{"formula": "HfScN2", "sg": "R-3m, No. 166", "xc": "DFT (PBEsol)", "D(E) averaged from about 0.2 eV below to about 0.2 eV above EF [states/eV per atom]": 0.224, "mean carrier speed at the Fermi energy [10⁵ m/s]": 8.737, "isotropic shear modulus μ (Hill approximation) [GPa]": 184.8, "Young's modulus (Voigt–Reuss–Hill average) [GPa]": 443.0, "elastic constant C11 [GPa]": 490.8, "elastic constant C12 [GPa]": 116.9}
{"formula": "CoIn8", "sg": "P31m", "xc": "r2SCAN meta-GGA", "D(E) averaged from about 0.4 eV below to about 0.4 eV above EF [states/eV per atom]": 0.479}
{"formula": "β-silicon nitride", "case": "Nb substituting for Si (Nb(Si)), 1 out of 18", "xc": "DFT (PBEsol)", "remark": "doubtful: differences from other cells or methods may come from unequal k-meshes, smearings or other settings", "largest atomic spin magnetic moment [μ_B]": 0.409}
{"formula": "CuK2Sb", "sg": "Cmcm, No. 63", "case": "Na substituting for K (Na(K)), 1 out of 16", "xc": "r2SCAN meta-GGA", "a [Å]": 10.47, "b [Å]": 7.963, "cell length c [Å]": 6.144, "mean distance between the dopant and its 15 nearest neighbours [Å]": 3.800, "volumetric strain based on volume per atom [%]": -1.560}
{"formula": "Pt2PdB", "sg": "Cmcm", "xc": "HSE06 hybrid DFT", "D(E) averaged from about 0.2 eV below to about 0.2 eV above EF [states/eV per atom]": 0.328}
{"formula": "ordered ZrPtS0.5Se3.5", "sg": "P3m1, No. 156", "case": "Sb substituting for Se (Sb(Se)) (site 3 of 7), 1 out of 21", "xc": "HSE06+D3(BJ)", "energy of substitution [eV]": 2.59}
{"formula": "BaPo (barium polonide)", "sg": "Fm-3m, No. 225", "case": "(110)-oriented surface, slab thickness = 7.5 Å", "xc": "r2SCAN meta-GGA", "ionization energy [eV]": 3.64}
{"formula": "(101) Sn2Rh2Sr surface", "sg": "I4/mmm, No. 139", "case": "slab thickness = 8.2 Å", "xc": "r²SCAN+SOC", "D(E) averaged from about 0.2 eV below to about 0.2 eV above EF [states/eV per atom]": 0.475}
{"formula": "ordered W0.5Mo0.5S1.5Se0.5", "sg": "Pmc21, No. 26", "case": "2D slab, layer number N = 1", "xc": "DFT-LDA", "remark": "doubtful", "CBM depth below vacuum [eV]": 4.30}
{"formula": "CdZnSeTe", "sg": "R3m", "xc": "r2SCAN meta-GGA", "a [Å]": 4.307, "cell length c [Å]": 21.48}
{"formula": "Y8Sb3Te4S", "sg": "R-3m, No. 166", "xc": "r²SCAN+rVV10", "D(E) averaged from about 0.4 eV below to about 0.4 eV above EF [states/eV per atom]": 0.405}
{"formula": "RuB2", "case": "(100) film, about 10 Å thick, with Ir for the outermost Ru", "xc": "r²SCAN+rVV10", "vacuum work function [eV]": 5.34}